Calculated properties

Crystal & Space group & Case & Theory & Remark & Result \\
\hline
tetragonal HfTiSi$_{2}$O$_{8}$ & I$\bar{4}$m2, #119 & - & DFT (PBEsol) & - & hole conductivity effective mass (directional harmonic mean) 2.101 m_e \\
orthorhombic calcium hafnate & - & +0.5% biaxial strain in the (100) plane & DFT (PBE) & - & hole conductivity effective mass (directional harmonic mean) 0.881 m_e \\
SnBiSbTe4 & - & sheet & DFT (r2SCAN) & - & hole conductivity effective mass (directional harmonic mean) 0.154 m_e \\
orthorhombic ZrHfSi$_{2}$O$_{8}$ & Imm2, #44 & - & DFT (LDA) & - & hole conductivity effective mass (directional harmonic mean) 1.740 m_e \\
BaSrTi2O6 & I4mm & +1.2% biaxial strain in the (001) plane & GLLB-SC & doubtful & hole conductivity effective mass (directional harmonic mean) 1.497 m_e \\
trigonal HfGe$_{2}$SiO$_{8}$ & P3, #143 & +2.4% biaxial strain in the (0001) plane & DFT (PBE) & doubtful & hole conductivity effective mass (directional harmonic mean) 2.696 m_e \\
cubic Sn$_{2}$ScTaO$_{6}$ & Fm$\bar{3}$m, #225 & at 10 GPa & DFT (r2SCAN) & - & hole conductivity effective mass (directional harmonic mean) 0.385 m_e \\
rhombohedral silver tantalate (AgTaO$_{3}$) & R$\bar{3}$c, #167 & - & DFT (LDA) & - & hole conductivity effective mass (directional harmonic mean) 1.713 m_e \\
monoclinic WMo$_{3}$S$_{6}$Se$_{2}$ & Cm, #8 & +3% biaxial strain in the (100) plane & DFT (PBE) & - & hole conductivity effective mass (directional harmonic mean) 0.681 m_e \\
trigonal GaAlN$_{2}$ & P3m1, #156 & +2.4% biaxial strain in the (0001) plane, other dimensions held & DFT (LDA) & - & hole conductivity effective mass (directional harmonic mean) 0.557 m_e; E(ε) − E(0) 18.58 meV atom⁻¹; mean in-plane stress (negative in compression) 10.99 GPa \\
trigonal Zn$_{2}$Cl$_{3}$Br & P3m1, #156 & - & PBE+D3(BJ) & - & hole conductivity effective mass (directional harmonic mean) 0.813 m_e; arithmetic mean of the Voigt and Reuss shear moduli 11.30 GPa; E$_{VRH}$ 29.30 GPa; elastic constant C$_{11}$ 71.15 GPa; elastic constant C$_{12}$ 30.97 GPa \\
Sc2InAlO6 & P-6m2 & on the lattice of Sc2GaAlO6 & DFT (r2SCAN) & doubtful & hole conductivity effective mass (directional harmonic mean) 1.476 m_e \\
TaNbV2O10 & Pm & +0.5% biaxial strain in the (100) plane & WC & - & hole conductivity effective mass (directional harmonic mean) 3.944 m_e \\
tetragonal magnesium titanate (MgTiO$_{3}$) & P4mm, #99 & - & vdW-DF-C09 & doubtful & hole conductivity effective mass (directional harmonic mean) 1.323 m_e \\
Al8P7Sb & Cm & - & PBE+D3(BJ) & - & hole conductivity effective mass (directional harmonic mean) 0.329 m_e \\
rhombohedral K$_{2}$TaNbO$_{6}$ & R3m, #160 & -2.25% biaxial strain in the (0001) plane, other dimensions held & DFT (r2SCAN) & doubtful & hole conductivity effective mass (directional harmonic mean) 1.404 m_e \\
Cs2S3 & Cmc21 & - & DFT (PBEsol) & - & hole conductivity effective mass (directional harmonic mean) 3.031 m_e \\
rhombohedral InAl$_{3}$O$_{6}$ & R3, #146 & - & DFT (LDA) & - & hole conductivity effective mass (directional harmonic mean) 2.147 m_e \\
orthorhombic Pb$_{2}$SbNbO$_{6}$ & Amm2, #38 & - & DFT (PBEsol) & - & hole conductivity effective mass (directional harmonic mean) 0.899 m_e \\
orthorhombic ZrTi$_{3}$O$_{8}$ & Cmmm, #65 & +3% shear strain between [100] and [010] & GFN1-xTB (tight binding) & - & hole conductivity effective mass (directional harmonic mean) 0.894 m_e; E(ε) − E(0) 1.077 meV atom⁻¹; shear stress 1.210 GPa \\
hexagonal BeLu$_{2}$P$_{2}$S & P$\bar{6}$m2, #187 & - & DFT (r2SCAN) & - & hole conductivity effective mass (directional harmonic mean) 0.428 m_e \\
tetragonal MgZnCl$_{4}$ & P$\bar{4}$m2, #115 & +2% uniaxial strain along [110], other dimensions held & rev-vdW-DF2 & doubtful & hole conductivity effective mass (directional harmonic mean) 1.883 m_e \\
monoclinic GaAl$_{2}$BN$_{4}$ & Pm, #6 & - & DFT (r2SCAN) & - & hole conductivity effective mass (directional harmonic mean) 0.620 m_e \\
MnNiP2S6 & C2 & - & TASK & - & hole conductivity effective mass (directional harmonic mean) 0.951 m_e; maximum spin magnetic moment on a single atom 4.387 μB \\